{"compound": "intermediate in the aqueous oxidation of the Si-Si bond of SiF3-Si(SiH3)(GeH3)2 (a cluster model of SiGe) by HO2⁻", "system": "3 further explicit waters, etchant at 1 mol/L, multistep oxidation; at this point: adduct", "method": "ωB97M-V/SMD//B3LYP-D4", "Si-Si Wiberg bond order (bond to the leaving group)": 0.82, "intrinsic atomic orbital charge on the central Si [e]": 1.70, "intrinsic atomic orbital charge on the leaving Si [e]": -0.19, "Si-O Wiberg bond order (new bond)": 0.55}
{"compound": "Cl on O's site in a stack of amorphous ZrO2 between TiN(001) electrodes with 5.2 more O per nm²", "system": "2.1 Å from the electrode's outer plane at interface 1, at a site bonded to 1 Ti + 2 Zr, 8.6×10¹³ per cm²", "method": "GGA-PBEsol", "remark": "one site in one model; includes a wider rearrangement of the stack; another form of the defect shifts it differently; only its sign was checked against measurements", "shift of the electron barrier (positive if the effective work function rises) [eV]": -0.31}
{"compound": "bare AlN(10-10)", "system": "ordered monolayer of the thiol C12H23F3S (R-SH → RS* + H*, R = 12,12,12-trifluorododecyl, H* on a surface anion), 3.24 molecules per nm², 1 per cell", "method": "optB88-vdW on rev-vdW-DF2 geometries", "remark": "this kind of calculation missed its lab check; such changes were mostly too negative", "change in work function on coating (the step in the vacuum level, with no band bending) [eV]": -0.01}
{"compound": "rock salt ZnO with Li on 16.7% of the cation sites and In on 16.7% of the cation sites", "system": "stress-free, one quasi-random Zn32Li8In8O48 cell", "method": "r²SCAN+rVV10", "mean Bader charge of Zn [e]": 1.33, "mean Bader charge of In [e]": 1.92, "mean Bader charge of Li [e]": 0.90, "mean Bader charge of O [e]": -1.35}
{"compound": "α-cristobalite SiO2(101) surface with 4.9 single silanol groups per nm²", "system": "surface O atom (bonded to H and Si, and to In of the adsorbate; donating an H bond to O; 0.1 Å below the adsorbate-free surface's top heavy atom) beside the adsorbed product of the step O-InCl2* + Sb(SiMe3)3 → O-InCl(Sb(SiMe3)2)* + SiMe3Cl (earlier: InCl3 monomer binds at O-H and loses Cl as HCl), θ = 0.61 nm⁻²", "method": "r²SCAN on r²SCAN+rVV10 geometries", "remark": "the product may have lower forms; less sure, as electrons probably drifted into a level that the hole pulls down", "Bader charge of O (with the core hole, counting its charge) [e]": -0.92}
{"compound": "β-ZrF4(100)", "system": "reaction Zr* + 4 F* + 2 CH3CN(g) → Zr vacancy + ZrF4(CH3CN)2(g) at a top Zr atom (originally bonded to 6 F), 1.54 nm² cell", "method": "rev-vdW-DF2//r²SCAN+rVV10", "remark": "not checked against measurements", "overall reaction energy per atom removed [eV]": 1.45}
{"compound": "Pd adatom on a freestanding 1T-phase ZrSe2 monolayer", "method": "HSE", "most stable charge with Fermi level in mid gap [e]": 0.00, "only stable charge [e]": 0.00}
{"compound": "HCOOH on bare beta-Si3N4(0001)", "system": "coverage 0.67 per nm², reacted: split into OH (on Si) and CHO (on N and Si), 1 C-O bond opened", "method": "ωB97M-V//r²SCAN+rVV10", "remark": "not checked against measurements; the surface is metastable, as it has a lower form; other products may be lower", "reactive adsorption energy from the gas (negative if exothermic) [eV]": -6.01}
{"compound": "cubic diamond (C)", "system": "Ge_C-C_i pair, charge +1, C1 but nearly Cs symmetry, local vibrational mode: the highest of 3 found about its light atoms, mainly a stretch of C-C", "method": "HSE06 at r²SCAN's lattice", "harmonic wavenumber [cm-1]": 1888}
{"compound": "t-HfO2", "system": "Ir_Hf", "method": "r²SCAN", "remark": "the spin is unsure; this charge state isn't settled", "local moment on the Ir atom (charge +7, in its PAW sphere) [μB]": 0.93, "local moment on the Ir atom (charge +6, in its PAW sphere) [μB]": 1.53, "local moment on the Ir atom (charge +2, in its PAW sphere) [μB]": 1.60, "local moment on the Ir atom (charge +1, in its PAW sphere) [μB]": 1.22, "local moment on the Ir atom (charge 0, in its PAW sphere) [μB]": 0.72}
{"compound": "free-standing (001) slab of polar orthorhombic (Pca21) Hf0.5Zr0.5O2 with 6 cation layers", "system": "P along c, Hf/Zr alternating planes, 1×2, +P face capped with 2 OH⁻ and −P face with 2 H⁺, 2×Lu_Hf and 1×V_O per 53 Å² cell, dopants in the topmost cation layer at the OH⁻-capped +P face", "method": "LDA on r²SCAN+rVV10 geometries", "remark": "not checked against measurements; includes a lasting rearrangement of the host; sensitive to the arrangement of H", "change on doping in the vacuum-level step (polarization's positive face minus polarization's negative face) [eV]": 0.42}
{"compound": "beta-Ga2O3", "space_group": "No. 12", "system": "Li_Ga-Si_Ga pair, q = -1, 4-fold and 6-fold coordinated Ga sites, host Ga–O bond lengths 1.84–1.87 Å and 1.94–2.07 Å, respectively", "method": "r²SCAN", "Bader charge of O (one atom 0.9 Å from the defect's centre) [e]": -1.49, "Bader charge of O (one atom 2.2 Å from the defect's centre) [e]": -1.48, "Bader charge of O (one atom 2.3 Å from the defect's centre) [e]": -1.31, "Bader charge of O (one atom 2.4 Å from the defect's centre) [e]": -1.30, "Bader charge of Ga (one atom 2.7 Å from the defect's centre, the lower in value of 2 sorts there) [e]": 1.92, "Bader charge of Ga (one atom 2.7 Å from the defect's centre, the higher in value of 2 sorts there) [e]": 1.99}